Computed values

With r2SCAN+SOC, we obtain for Ge2 Mo1 Si2 Ta1 (space group I41md, No. 109) a theoretical band gap of 0.00 eV.